GGA-PBEsol run on Ge1 In1 N2 Zr4 in #187, neutral In vacancy, supercell size: 32 atoms, reference: pure elements (remark: doubtful) finished: formation energy = 2.72 eV
HSE run on Hf2 In3 Ti4 in #12, neutral In on the Ti site (next to 2 Hf, 4 In and 6 Ti), supercell size: 27 atoms, reference: pure elements (remark: doubtful: it includes the strain energy of another functional's geometry) finished: formation energy = -0.08 eV
GGA-PBEsol run on Cs4AuCuAs2 in C2/m, neutral Cu vacancy, 32-atom cell, from the pure elements (remark: doubtful) finished: formation energy = 0.85 eV
SevenNet-0 (machine-learned potential) run on F1 Li1 in #139, neutral F vacancy, -1.6% biaxial (001) strain, 32-atom supercell, F-rich conditions finished: formation energy = 5.82 eV
SevenNet-0 (machine-learned potential) run on Nb1 O8 Sc1 Si2 in #82, neutral F at an interstitial site, supercell size: 48 atoms, reference: pure elements finished: formation energy = 0.82 eV
r2SCAN+SOC run on La2Ir4CuSi3 in P-4m2, neutral Si vacancy (4-fold site), 30-atom cell, from the pure elements (remark: doubtful: it includes the strain energy of another functional's geometry) finished: formation energy = 2.42 eV
HSE run on Pb5CdS3Se3 in Pmm2, neutral Pb vacancy (site 4 of 5), 24-atom cell, from the pure elements (remark: doubtful: it includes the strain energy of another functional's geometry) finished: formation energy = 2.54 eV
GGA-PBEsol run on α-CaB2H8 in Fddd, neutral H vacancy (site 1 of 2), 44-atom cell, from the pure elements finished: formation energy = 1.92 eV
r2SCAN+SOC run on K4 P2 Pt1 in #166, neutral P vacancy, supercell size: 28 atoms, reference: pure elements finished: formation energy = 2.12 eV
r²SCAN run on ZnGa2S2Te2 in P1, neutral Ga-on-Zn antisite, 35-atom cell, from the pure elements finished: formation energy = 1.47 eV
GGA-PBEsol run on Cd4 S3 Sn1 Te2 in #8, neutral Cd vacancy (site 4 of 4), supercell size: 30 atoms, reference: pure elements finished: formation energy = 0.65 eV
HSE06+D3(BJ) run on Hf3PtSe8 in C2/m, neutral Se vacancy (site 3 of 4), 36-atom cell, from the pure elements (remark: doubtful: it includes the strain energy of another functional's geometry) finished: formation energy = 3.74 eV
r²SCAN run on Ca2PdAl3 in R-3m, neutral Al vacancy, 24-atom cell, from the pure elements finished: formation energy = 1.55 eV
HSE run on La2Ag2Sn3 in P21/m, neutral La vacancy (12-fold site), 28-atom cell, from the pure elements (remark: doubtful: it includes the strain energy of another functional's geometry) finished: formation energy = 3.70 eV
r2SCAN+SOC run on Mg1 Sc1 Y2 in #99, neutral Mg interstitial, supercell size: 32 atoms, reference: pure elements (remark: doubtful: it includes the strain energy of another functional's geometry) finished: formation energy = 1.56 eV
HSE run on Ag2 Ga7 Sr3 in #12, neutral Sr vacancy (20-fold site), supercell size: 36 atoms, reference: pure elements (remark: doubtful: it includes the strain energy of another functional's geometry) finished: formation energy = 2.27 eV